adsorbate-free Al(111), surface Al atom (bonded to 6 Al, and to Cl of the adsorbate; 0.4 Å above the adsorbate-free surface's top heavy atom) beside reacted SiHCl3 (split into Cl2HSi (on Al) and Cl (on Al)), at a coverage of 0.91/nm² / RPBE ΔSCF on r²SCAN+rVV10 geometries (remark: its lab check passed, but had no case like this; other products may be lower) / Al 2p3/2 BE (vs. E_F, one-point calibration to experiment) 73.04 eV / aluminum 2p3/2 core-electron binding energy shift (ΔCEBE) from the same level in the substrate 0.40 eV
bare amorphous Al2O3 substrate, surface Al atom (bonded to 3 O, and to Cl of the adsorbate; 0.1 Å below the adsorbate-free surface's top heavy atom) beside reacted BCl3 (split into BCl2 (on Al and O) and Cl (on Al)), at a coverage of 0.90/nm² / HSE06 ΔSCF on r²SCAN+rVV10 geometries (remark: its lab check passed, but had no case like this; one small patch, and a learned potential made the glass; its calibration, in a metal, may not carry over; other products may be lower) / Al 2p3/2 BE (vs. E_vac of the adsorbate-free surface, one-point calibration to experiment) 80.65 eV
AlN(0001), with three F for every four top Al atoms, surface Al atom (bonded to 3 N and F; 1.8 Å below the adsorbate-free surface's top heavy atom) beside intact adsorbed BCl3, coverage 1.00 per nm² / HSE06 ΔSCF on r²SCAN+rVV10 geometries (remark: its lab check passed, but had no case like this; the slab has an unscreened polarization field; the slab's own field lowers the top's lines by roughly 0.55 eV against the substrate's; its calibration, in a metal, may not carry over; a bond of the surface opens) / Al 2p3/2 BE (vs. E_vac of the adsorbate-free surface, one-point calibration to experiment) 81.00 eV